DFT results

hybrid DFT (HSE06) gives a neutral O vacancy in MgB2GeO6 [R-3] (40-atom cell) a mean outward relaxation of the nearest neighbours around the defect of -0.143 Å and a displacement d$_{max}$ of the most displaced host atom of 0.265 Å. DFT (r2SCAN) gives a neutral cobalt-on-aluminum antisite (CoAl) in Sc$_2$Co$_3$Al [R$\bar{3}$m] (24-atom cell) a mean outward relaxation of the nearest neighbours around the defect of -0.036 Å and a displacement d$_{max}$ of the most displaced host atom of 0.045 Å. DFT (r2SCAN) gives a neutral Mg-on-Au antisite in BaMgAu2Ga [I-4m2] (25-atom cell) a mean outward relaxation of the nearest neighbours around the defect of -0.007 Å and a displacement d$_{max}$ of the most displaced host atom of 0.134 Å. DFT (r2SCAN) gives a neutral Rh vacancy in TaRhNi4 [F-43m] (24-atom cell) a mean outward relaxation of the nearest neighbours around the defect of -0.006 Å and a displacement d$_{max}$ of the most displaced host atom of 0.027 Å. r²SCAN+D3(BJ) gives a neutral selenium-on-tellurium antisite (SeTe) in HfTiSe$_2$Te$_2$ [P$\bar{3}$m1] (54-atom cell) a mean outward relaxation of the nearest neighbours around the defect of -0.039 Å and a displacement d$_{max}$ of the most displaced host atom of 0.041 Å. DFT (r2SCAN) gives a neutral hafnium-on-gallium antisite (HfGa) (12-fold site) in Hf$_3$Co$_2$Ga$_4$ [P3] (27-atom cell) a mean outward relaxation of the nearest neighbours around the defect of 0.044 Å and a displacement d$_{max}$ of the most displaced host atom of 0.127 Å. DFT (r2SCAN) gives a neutral gold-on-yttrium antisite (AuY) in Mg$_3$Y$_3$Au$_2$Ga [P$\bar{6}$2m] (27-atom cell) a mean outward relaxation of the nearest neighbours around the defect of -0.102 Å and a displacement d$_{max}$ of the most displaced host atom of 0.537 Å. DFT (r2SCAN) predicts that a neutral cobalt vacancy (VCo) in Ta$_2$Ru$_5$Co [P4/mmm] (32-atom cell) has a mean outward relaxation of the nearest neighbours around the defect of 0.003 Å and a displacement d$_{max}$ of the most displaced host atom of 0.016 Å. DFT (r2SCAN) gives a neutral scandium vacancy (VSc) (next to 3 In, 2 Sc and 3 Te) in Sc$_{10}$In$_3$Te$_3$ [P$\bar{6}$2m] (32-atom cell) a mean outward relaxation of the nearest neighbours around the defect of -0.053 Å and a displacement d$_{max}$ of the most displaced host atom of 0.145 Å. DFT (r2SCAN) gives a neutral boron-on-sulfur antisite (BS) in Nb$_4$B$_2$SnS [P$\bar{6}$m2] (32-atom cell) a mean outward relaxation of the nearest neighbours around the defect of -0.105 Å and a displacement d$_{max}$ of the most displaced host atom of 0.108 Å. DFT (r2SCAN) gives a neutral Zr-on-Sc antisite in ScHf3Zr2 [P-62m] (48-atom cell) a mean outward relaxation of the nearest neighbours around the defect of -0.002 Å and a displacement d$_{max}$ of the most displaced host atom of 0.005 Å. DFT (r2SCAN) predicts that a neutral aluminum vacancy (VAl) in Cs$_2$NaAlF$_6$ [Fm$\bar{3}$m] (40-atom cell) has a mean outward relaxation of the nearest neighbours around the defect of 0.300 Å and a displacement d$_{max}$ of the most displaced host atom of 0.300 Å. DFT (r2SCAN) gives a neutral silver vacancy (VAg) (site 2 of 5) in Au$_5$Ag$_7$ [Pmm2] (36-atom cell) a mean outward relaxation of the nearest neighbours around the defect of -0.042 Å and a displacement d$_{max}$ of the most displaced host atom of 0.064 Å. DFT (r2SCAN) gives a neutral ruthenium vacancy (VRu) in SrPdRuGe$_2$ [I$\bar{4}$m2] (25-atom cell) a mean outward relaxation of the nearest neighbours around the defect of -0.082 Å and a displacement d$_{max}$ of the most displaced host atom of 0.129 Å. DFT (r2SCAN) gives a neutral lanthanum vacancy (VLa) (next to 3 S and 3 Se) in La$_8$AsSe$_4$S$_3$ [R$\bar{3}$m] (32-atom cell) a mean outward relaxation of the nearest neighbours around the defect of 0.066 Å and a displacement d$_{max}$ of the most displaced host atom of 0.132 Å. DFT (r2SCAN) gives a neutral V vacancy (next to 8 V) in V3Al [Fm-3m] (32-atom cell) a mean outward relaxation of the nearest neighbours around the defect of -0.156 Å and a displacement d$_{max}$ of the most displaced host atom of 0.156 Å. DFT (r2SCAN) gives a neutral copper-on-platinum antisite (CuPt) in Pt$_2$NiCu$_5$ [Pbam] (32-atom cell) a mean outward relaxation of the nearest neighbours around the defect of -0.036 Å and a displacement d$_{max}$ of the most displaced host atom of 0.051 Å. DFT (r2SCAN) gives a neutral silver-on-tin antisite (AgSn) (next to 12 Cu) in AgCu$_8$Sn$_3$ [C2] (48-atom cell) a mean outward relaxation of the nearest neighbours around the defect of -0.020 Å and a displacement d$_{max}$ of the most displaced host atom of 0.090 Å. DFT (r2SCAN) gives a neutral zinc-on-iridium antisite (ZnIr) in Sc$_4$IrNi$_2$Zn [R$\bar{3}$m] (32-atom cell) a mean outward relaxation of the nearest neighbours around the defect of 0.038 Å and a displacement d$_{max}$ of the most displaced host atom of 0.049 Å. r²SCAN+rVV10 predicts that a neutral platinum-on-tellurium antisite (PtTe) in Pt$_2$S$_2$SeTe [P2/m] (24-atom cell) has a mean outward relaxation of the nearest neighbours around the defect of -0.158 Å and a displacement d$_{max}$ of the most displaced host atom of 0.404 Å. DFT (r2SCAN) predicts that a neutral potassium vacancy (VK) (8-fold site) in K$_3$CrO$_8$ [I$\bar{4}$2m] (24-atom cell) has a mean outward relaxation of the nearest neighbours around the defect of 0.040 Å and a displacement d$_{max}$ of the most displaced host atom of 0.182 Å. DFT (r2SCAN) predicts that a neutral lanthanum vacancy (VLa) in La$_6$In$_2$NO [Fm$\bar{3}$m] (40-atom cell) has a mean outward relaxation of the nearest neighbours around the defect of 0.103 Å and a displacement d$_{max}$ of the most displaced host atom of 0.164 Å. DFT (r2SCAN) predicts that a neutral iridium vacancy (VIr) (site 3 of 3) in Sr$_2$Ir$_4$InSb$_3$ [P$\bar{4}$m2] (40-atom cell) has a mean outward relaxation of the nearest neighbours around the defect of -0.061 Å and a displacement d$_{max}$ of the most displaced host atom of 0.139 Å. DFT (r2SCAN) gives a neutral arsenic vacancy (VAs) (site 1 of 3) in InGa$_7$P$_5$As$_3$ [Cm] (32-atom cell) a mean outward relaxation of the nearest neighbours around the defect of -0.136 Å and a displacement d$_{max}$ of the most displaced host atom of 0.485 Å.